First-principles data

Q: What does r²SCAN on HSE06 geometries give for Zn on Al's site next to Zn on Al's site in wurtzite AlN [P63mc] (charge 0, spin 1, about Cs symmetry, nucleus: N with 3 Al at 1.90 Å and 1 Zn at 2.30 Å, 3.16 Å from the atom with the most spin) (remark: sensitive to the k-mesh; in a test radical the isotropic part was over 25% off the all-electron value)?
A: The ¹⁴N Fermi contact hyperfine constant is 18.5 MHz and the dipolar hyperfine coupling T of ¹⁴N (A∥ = A_iso + 2T) is 14.3 MHz.

Q: What does DD-PBE0 on HSE06 geometries give for Si on N's site next to Si on N's site in β-Si3N4 [P63/m] (charge +1, spin 1/2, on the N site with 3 Si at a mean 1.73 Å and the N site with 3 Si at a mean 1.73 Å, about C3 symmetry, nucleus: N with 3 Si at 1.72 Å, 6.01 Å from the atom with the most spin) (remark: this charge is never the stable one)?
A: The ¹⁴N Fermi contact hyperfine constant is 0.90 MHz, the dipolar hyperfine coupling T of ¹⁴N (A∥ = A_iso + 2T) is 0.18 MHz, the ¹⁴N nuclear quadrupole coupling constant is -1.93 MHz and the Voronoi spin population of the atom is 0.003 electrons.

Q: What does HSE06 give for a defect pair of substitutional magnesium on the gallium site and substitutional iron on the gallium site (MgGa–FeGa) in GaN (charge -1, spin 5/2, about Cs symmetry, nucleus: N with 2 Ga at 1.91 Å, 1 Fe at 1.92 Å and 1 Mg at 2.04 Å, 1.92 Å from the atom with the most spin)?
A: The ¹⁴N Fermi contact hyperfine constant is 5.19 MHz, the dipolar hyperfine coupling T of ¹⁴N (A∥ = A_iso + 2T) is 0.83 MHz, the ¹⁴N nuclear quadrupole coupling constant is -1.43 MHz, the asymmetry of the EFG tensor is 0.69, the Voronoi spin population of the atom is 0.211 electrons and the atomic s spin population ρs (PAW sphere) is 0.010 electrons.

Q: What does DD-PBE0 on HSE06 geometries give for a defect pair of substitutional sulfur on the nitrogen site and substitutional carbon on the boron site (SN–CB) in BN [F-43m, cubic] (charge +1, spin 1/2, about C3v symmetry, nucleus: N with 4 B at 1.54 to 1.56 Å, 3.68 Å from the atom with the most spin, mean of 3 alike)?
A: The ¹⁴N Fermi contact hyperfine constant is 5.27 MHz, the dipolar hyperfine coupling T of ¹⁴N (A∥ = A_iso + 2T) is 0.26 MHz, the ¹⁴N nuclear quadrupole coupling constant is -0.14 MHz and the Voronoi spin population of the atom is 0.005 electrons.